DFT results

- In3Ga4N6As (Cm): GFN1-xTB (tight binding) V/N 16 Å³/atom
- Zr<sub>2</sub>MnCu (P4/mmm), P4/mmm-type order, 67% pairs of dissimilar atoms: PBEsol V/N 16 Å³/atom